{"compound": "In7N3P3As", "space_group": "Cm, #8", "method": "r²SCAN", "DOS within ~0.4 eV of E_F [states/eV per atom]": 0.038}
{"compound": "Nb2V3Rh", "space_group": "P6_3/mmc, #194", "system": "Ta substitutional on Nb (Ta_Nb), sublattice concentration 1/12", "method": "r2SCAN+SOC", "DOS within ~0.4 eV of E_F [states/eV per atom]": 0.980}
{"compound": "Sc4Ni5Zn", "space_group": "P4/mmm, #123", "system": "neutral Zn monovacancy (V_Zn), supercell of 40 atoms", "method": "HSE12s", "DOS within ~0.4 eV of E_F [states/eV per atom]": 0.474}
{"compound": "MgCu2", "space_group": "P6_3/mmc, #194", "method": "r2SCAN+rVV10", "DOS within ~0.4 eV of E_F [states/eV per atom]": 0.361}